First-principles data

hexagonal IrCu (P-6m2, no. 187), (11-20) face, 8.0 Å film | LDA (remark: doubtful: it includes the strain energy of another functional's geometry) | surface energy: 2.7 J/m²
stishovite (silica) (P42/mnm, no. 136), (100) face, 8.4 Å film | SevenNet-l3i5+D3(BJ) (machine-learned potential) | surface energy: 1.5 J/m² [observed: SiO2 (amorphous, fused silica): mean surface energy = 0.3 J/m² (approximate, solid-vapour)]
w-aluminum nitride, (11-20) face, 6.3 Å film | r2SCAN+D4 | surface energy: 2.7 J/m²
trigonal InGaNAs (P3m1, no. 156), (11-20) face, 3.8 Å film | PET-MAD-S 1.6 (machine-learned potential) | surface energy: 0.5 J/m²
rhombohedral MgZnO2 (R-3m, no. 166), (10-10) face, 5.3 Å film | GGA-PBE | surface energy: 1.5 J/m²
KCoMnAs2 (I-4m2), (100) surface, 7.6 Å film | LDA (remark: doubtful: it includes the strain energy of another functional's geometry) | surface energy: 1.2 J/m²
rocksalt zirconium nitride, (001) face, 11.5 Å film | GGA-PBE | surface energy: 1.3 J/m²
Heusler TiFe2Sn, (110) face, 4.2 Å film | GGA-PBE (remark: doubtful: it includes the strain energy of another functional's geometry) | surface energy: 1.7 J/m²
tetragonal VNbO4 (I41md, no. 109), (110) face, 7.0 Å film | GGA-PBEsol (remark: doubtful) | surface energy: 1.0 J/m²
orthorhombic Co2PtAl (Pmmm, no. 47), (110) face, 6.4 Å film | GGA-PBE (remark: doubtful: it includes the strain energy of another functional's geometry) | surface energy: 1.7 J/m²
hexagonal ScZn3 (P63/mmc, no. 194), (0001) face, 8.8 Å film | PET-MAD-S 1.6 (machine-learned potential) | surface energy: 1.3 J/m²
rhombohedral SiC3 (R3m, no. 160), (11-20) face, 8.5 Å film | PBE+D3(BJ) (remark: doubtful: it includes the strain energy of another functional's geometry) | surface energy: 2.5 J/m²
monoclinic lanthanum yttrium oxide (P21/m, no. 11), (010) face, 7.6 Å film | PET-OMAD-S (machine-learned potential) | surface energy: 1.1 J/m²
LiVO2 (R-3m), (11-20) surface, 8.3 Å film | PW91 (remark: doubtful: it includes the strain energy of another functional's geometry) | surface energy: 1.0 J/m²
gamma-TaNO, (001) face, 12.9 Å film | GGA-PBE | surface energy: 1.1 J/m²
RhWO2S2 (Cmmm), (010) surface, 16.0 Å film | GGA-PBE (remark: doubtful: it includes the strain energy of another functional's geometry) | surface energy: 0.6 J/m²
RuCuAl2 (P4/mmm), (110) surface, 4.3 Å film | LDA (remark: doubtful: it includes the strain energy of another functional's geometry) | surface energy: 2.2 J/m²
orthorhombic PdSeS (Pca21, no. 29), (100) face, 8.7 Å film | GGA-PBEsol | surface energy: 0.6 J/m²
zincblende gallium arsenide, (110) face, 4.0 Å film | PET-OMAD-S+D3(BJ) (machine-learned potential) | surface energy: 0.8 J/m² [observed: surface energy = 0.76 J/m² ((110) face, fracture surface energy)]
hexagonal hafnium nitride (P63/mmc, no. 194), (10-10) face, 10.8 Å film | SevenNet-0 (machine-learned potential) | surface energy: 1.9 J/m²
anti-NiAs-type niobium nitride, (10-10) face, 7.7 Å film | BLYP (remark: doubtful: it includes the strain energy of another functional's geometry) | surface energy: 1.7 J/m²
rhombohedral Sb (R-3m), (0001) surface, 11.1 Å film | GGA-PBEsol | surface energy: 0.3 J/m²
monoclinic PdNi3GeSi (P21/m, no. 11), (010) face, 3.8 Å film | LDA | surface energy: 2.3 J/m²
trigonal B3PAsSb (P3m1, no. 156), (11-20) face, 5.1 Å film | PET-MAD-S 1.6 (machine-learned potential) | surface energy: 1.4 J/m²
trigonal Li2SnN2 (P-3m1, no. 164), (11-20) face, 4.9 Å film | r²SCAN | surface energy: 1.7 J/m²
B2 NiMn (Pm-3m), (110) surface, 6.1 Å film | PET-OMat-S (machine-learned potential) | surface energy: 1.8 J/m²
tetragonal silver indium telluride (I-42d, no. 122), (110) face, 9.1 Å film | r²SCAN | surface energy: 0.3 J/m²
fcc nickel, (001) face, 8.7 Å film | EAM (force field) | surface energy: 1.6 J/m² [observed: Ni (Fm-3m): mean surface energy = 1.86 J/m² (in ultra high vacuum or helium)]
monoclinic MnFeGaAs (P21, no. 4), (001) face, 4.7 Å film | GGA-PBEsol | surface energy: 1.2 J/m²
body-centered cubic molybdenum, (111) face, 4.5 Å film | r²SCAN (remark: doubtful: it includes the strain energy of another functional's geometry) | surface energy: 3.1 J/m² [observed: Mo (bcc, Im-3m): mean surface energy = 2.2 J/m²]
orthorhombic IrPdSi2 (Pmn21, no. 31), (100) face, 3.5 Å film | PET-OMat-S (machine-learned potential) | surface energy: 1.3 J/m²
orthorhombic HfWO4 (Pmn21, no. 31), (100) face, 9.1 Å film | r²SCAN (remark: doubtful: it includes the strain energy of another functional's geometry) | surface energy: 1.1 J/m²